Calculated properties

r²SCAN gives CeEuAu2 (space group P21/m) a ⟨V_Bader⟩(Ce) of 23.2 Å3, a ⟨V_Bader⟩(Eu) of 21.4 Å3 and a ⟨V_Bader⟩(Au) of 31.4 Å3. r²SCAN gives Ti4AgC3 (space group P63/mmc) a ⟨V_Bader⟩(Ti) of 8.9 Å3, a ⟨V_Bader⟩(Ag) of 23.5 Å3 and a ⟨V_Bader⟩(C) of 12.8 Å3. r²SCAN predicts that ZrTi2AgC (space group P4/mmm) has a ⟨V_Bader⟩(Zr) of 14.3 Å3, a ⟨V_Bader⟩(Ti) of 11.5 Å3, a ⟨V_Bader⟩(Ag) of 28.3 Å3 and a ⟨V_Bader⟩(C) of 14.4 Å3. r²SCAN gives PdPt2B2 (space group Cc) a ⟨V_Bader⟩(Pd) of 14.7 Å3, a ⟨V_Bader⟩(Pt) of 16.8 Å3 and a ⟨V_Bader⟩(B) of 6.4 Å3.